First-principles data

DFT-PBE predicts that hexagonal Pd6Ge2Si (P-62m) (+1.2% biaxial strain parallel to (0001)) has an out-of-plane strain ε⊥ for the (0001) orientation of -1.788 %.

DFT-PBEsol gives hexagonal ThGa2 (P6/mmm) (-0.75% biaxial strain parallel to (0001)) an out-of-plane strain ε⊥ for the (0001) orientation of 0.763 %.

PBE+D3(BJ) predicts that tsumoite (BiTe) (+0.8% biaxial strain parallel to (0001)) has an out-of-plane strain ε⊥ for the (0001) orientation of -0.898 %.

PBE+D3(BJ) gives 2H beta-GaSe (+1.2% biaxial strain parallel to (0001)) an out-of-plane strain ε⊥ for the (0001) orientation of -0.670 %.

DFT-PBE gives hexagonal ordered Ta0.5Nb0.5N (P-6m2) (+2% biaxial strain parallel to (0001)) an out-of-plane strain ε⊥ for the (0001) orientation of -1.033 %.

DFT (r2SCAN) gives Cd4Zn2SSe5 (P3m1) (-1.5% biaxial strain in the (0001) plane) an out-of-plane strain ε⊥ for the (0001) orientation of 1.157 %.

DFT-PBE predicts that VCr2AlO6 (R3) (+1% biaxial strain in the (0001) plane) (remark: not the ground state) has an out-of-plane strain ε⊥ for the (0001) orientation of -0.879 %.

rev-vdW-DF2 predicts that rhombohedral GeSb2S2Te2 (R3m) (+1% biaxial strain parallel to (0001)) has an out-of-plane strain ε⊥ for the (0001) orientation of -1.082 %.

r²SCAN+D3(BJ) gives trigonal Hf3Zr2S3Se7 (P3m1) (-0.75% biaxial strain parallel to (0001)) an out-of-plane strain ε⊥ for the (0001) orientation of 0.316 %.

DFT-PBE predicts that rhombohedral TaWMoN3 (R3) (-0.75% biaxial strain parallel to (0001)) has an out-of-plane strain ε⊥ for the (0001) orientation of 0.447 %.

DFT-PBEsol gives trigonal ordered Mg0.5Zn0.5O (P3m1) (-1.5% biaxial strain parallel to (0001)) an out-of-plane strain ε⊥ for the (0001) orientation of 1.124 %.

DFT-PBE gives hexagonal HfWN2 (P-6) (-0.75% biaxial strain parallel to (0001)) an out-of-plane strain ε⊥ for the (0001) orientation of 0.376 %.